[r2SCAN] SrOsO3 in Pnma: Sr 4d PDOS at E_F (states/eV/Sr atom) = 0.022, Os 5d PDOS at E_F (states/eV/Os atom) = 0.75, O 2p PDOS at E_F (states/eV/O atom) = 0.10
[r2SCAN] Pd4Ge in Cmmm: Pd 4d PDOS at E_F (states/eV/Pd atom) = 0.29, Ge 4s PDOS at E_F (states/eV/Ge atom) = 0.10, Ge 4p PDOS at E_F (states/eV/Ge atom) = 0.29
[r2SCAN] CuAuZn4 in C2/m, #12: Cu 3d PDOS at E_F (states/eV/Cu atom) = 0.065, Au 5d PDOS at E_F (states/eV/Au atom) = 0.055, Zn 3d PDOS at E_F (states/eV/Zn atom) = 0.006
[r2SCAN] Ca4Zn2N in I4_1/amd, #141: Ca 3d PDOS at E_F (states/eV/Ca atom) = 0.45, Zn 3d PDOS at E_F (states/eV/Zn atom) = 0.004, N 2p PDOS at E_F (states/eV/N atom) = 0.054
[r2SCAN+rVV10] tetragonal CoSe in P4/nmm: Co 3d PDOS at E_F (states/eV/Co atom) = 0.92, Se 4p PDOS at E_F (states/eV/Se atom) = 0.46
[r2SCAN] Ag3Al in I4/mmm, #139: Ag 4d PDOS at E_F (states/eV/Ag atom) = 0.051, Al 3p PDOS at E_F (states/eV/Al atom) = 0.54
[r2SCAN] PtAgAu3 in C2/c: Pt 5d PDOS at E_F (states/eV/Pt atom) = 0.38, Ag 4d PDOS at E_F (states/eV/Ag atom) = 0.046, Au 5d PDOS at E_F (states/eV/Au atom) = 0.094
[r2SCAN] Y12Ni5In in Immm, #71: Y 4d PDOS at E_F (states/eV/Y atom) = 0.94, Ni 3d PDOS at E_F (states/eV/Ni atom) = 0.37, In 5s PDOS at E_F (states/eV/In atom) = 0.013, In 5p PDOS at E_F (states/eV/In atom) = 0.55
[r2SCAN+rVV10] Sr2IrAl in R3m: Sr 4d PDOS at E_F (states/eV/Sr atom) = 0.54, Ir 5d PDOS at E_F (states/eV/Ir atom) = 0.33, Al 3p PDOS at E_F (states/eV/Al atom) = 0.42
[r2SCAN] Co3Ni4Ir in C2/m, #12: Co 3d PDOS at E_F (states/eV/Co atom) = 0.92, Ni 3d PDOS at E_F (states/eV/Ni atom) = 0.89, Ir 5d PDOS at E_F (states/eV/Ir atom) = 0.80
[r2SCAN] ScHf6N8 in Fm-3m, #225: Sc 3d PDOS at E_F (states/eV/Sc atom) = 0.041, Hf 5d PDOS at E_F (states/eV/Hf atom) = 0.20, N 2p PDOS at E_F (states/eV/N atom) = 0.052
[r2SCAN] Hf5Fe4Zn in P4/mmm, #123: Hf 5d PDOS at E_F (states/eV/Hf atom) = 0.41, Fe 3d PDOS at E_F (states/eV/Fe atom) = 0.37, Zn 3d PDOS at E_F (states/eV/Zn atom) = 0.017
[r2SCAN] NiRh4Pd in P4/mmm, #123: Ni 3d PDOS at E_F (states/eV/Ni atom) = 1.07, Rh 4d PDOS at E_F (states/eV/Rh atom) = 1.55, Pd 4d PDOS at E_F (states/eV/Pd atom) = 0.90
[r2SCAN] La2Y2Si2O in I4/mmm, #139: La 5d PDOS at E_F (states/eV/La atom) = 0.56, La 4f PDOS at E_F (states/eV/La atom) = 0.081, Y 4d PDOS at E_F (states/eV/Y atom) = 0.62, Si 3p PDOS at E_F (states/eV/Si atom) = 0.13, O 2p PDOS at E_F (states/eV/O atom) = 0.028
[r2SCAN] Ti3RuSe6 in R-3, #148: Ti 3d PDOS at E_F (states/eV/Ti atom) = 1.23, Ru 4d PDOS at E_F (states/eV/Ru atom) = 0.77, Se 4p PDOS at E_F (states/eV/Se atom) = 0.10
[r2SCAN] V12Zn3Ga in Pmmm, #47: V 3d PDOS at E_F (states/eV/V atom) = 1.13, Zn 3d PDOS at E_F (states/eV/Zn atom) = 0.037, Ga 4s PDOS at E_F (states/eV/Ga atom) = 0.026, Ga 4p PDOS at E_F (states/eV/Ga atom) = 0.21
[r2SCAN] K6TiF12 in R-3, #148: Ti 3d PDOS at E_F (states/eV/Ti atom) = 0.00, F 2p PDOS at E_F (states/eV/F atom) = 1.00
[r2SCAN] ZrAl7 in Fm-3m, #225: Zr 4d PDOS at E_F (states/eV/Zr atom) = 1.06, Al 3p PDOS at E_F (states/eV/Al atom) = 0.31
[r2SCAN] La2Pt3SnGe4 in P-4m2, #115: Ge 4p PDOS at E_F (states/eV/Ge atom) = 0.21
[r2SCAN+rVV10] SrTa4S8 in P-1, #2: Sr 4d PDOS at E_F (states/eV/Sr atom) = 0.067, Ta 5d PDOS at E_F (states/eV/Ta atom) = 0.88, S 3p PDOS at E_F (states/eV/S atom) = 0.12
[r2SCAN] TiVAs in Pnma, #62: Ti 3d PDOS at E_F (states/eV/Ti atom) = 0.68, V 3d PDOS at E_F (states/eV/V atom) = 0.58, As 4s PDOS at E_F (states/eV/As atom) = 0.004, As 4p PDOS at E_F (states/eV/As atom) = 0.052
[r2SCAN] SrAgZn in Imm2: Sr 4d PDOS at E_F (states/eV/Sr atom) = 0.71, Ag 4d PDOS at E_F (states/eV/Ag atom) = 0.032, Zn 3d PDOS at E_F (states/eV/Zn atom) = 0.004
[r2SCAN] Sr2Pd3AuAl4 in P-4m2, #115: Sr 4d PDOS at E_F (states/eV/Sr atom) = 0.56, Pd 4d PDOS at E_F (states/eV/Pd atom) = 0.21, Au 5d PDOS at E_F (states/eV/Au atom) = 0.10, Al 3p PDOS at E_F (states/eV/Al atom) = 0.63
[r2SCAN] La5Sn3O in I4/mcm: La 5d PDOS at E_F (states/eV/La atom) = 0.67, La 4f PDOS at E_F (states/eV/La atom) = 0.057, Sn 5s PDOS at E_F (states/eV/Sn atom) = 0.005, Sn 5p PDOS at E_F (states/eV/Sn atom) = 0.096, O 2p PDOS at E_F (states/eV/O atom) = 0.040
[r2SCAN] Sc2PdZn in P4/mmm, #123: Sc 3d PDOS at E_F (states/eV/Sc atom) = 0.79, Pd 4d PDOS at E_F (states/eV/Pd atom) = 0.17, Zn 3d PDOS at E_F (states/eV/Zn atom) = 0.016
[r2SCAN] YAg2Ga2 in I4/mmm, #139: Y 4d PDOS at E_F (states/eV/Y atom) = 0.90, Ag 4d PDOS at E_F (states/eV/Ag atom) = 0.085, Ga 4s PDOS at E_F (states/eV/Ga atom) = 0.047, Ga 4p PDOS at E_F (states/eV/Ga atom) = 0.47
[r2SCAN] Y5Cu4Al in P4/mmm, #123: Y 4d PDOS at E_F (states/eV/Y atom) = 0.82, Cu 3d PDOS at E_F (states/eV/Cu atom) = 0.10, Al 3p PDOS at E_F (states/eV/Al atom) = 0.36
[r2SCAN] Fe2Al3Si in Fd-3m, #227: Fe 3d PDOS at E_F (states/eV/Fe atom) = 0.60, Al 3p PDOS at E_F (states/eV/Al atom) = 0.11, Si 3p PDOS at E_F (states/eV/Si atom) = 0.12
[r2SCAN] Rh2PtAl in Cmmm, #65: Rh 4d PDOS at E_F (states/eV/Rh atom) = 0.81, Pt 5d PDOS at E_F (states/eV/Pt atom) = 0.75, Al 3p PDOS at E_F (states/eV/Al atom) = 0.18
[r2SCAN] Sc6GeSb2Te3 in C2/m, #12: Te 5p PDOS at E_F (states/eV/Te atom) = 0.064
[r2SCAN] LaRuSn2 in P21/m: La 5d PDOS at E_F (states/eV/La atom) = 0.37, La 4f PDOS at E_F (states/eV/La atom) = 0.076, Ru 4d PDOS at E_F (states/eV/Ru atom) = 0.43, Sn 5s PDOS at E_F (states/eV/Sn atom) = 0.025, Sn 5p PDOS at E_F (states/eV/Sn atom) = 0.18
[r2SCAN] MgAgAl4 in C2/m, #12: Ag 4d PDOS at E_F (states/eV/Ag atom) = 0.066, Al 3p PDOS at E_F (states/eV/Al atom) = 0.29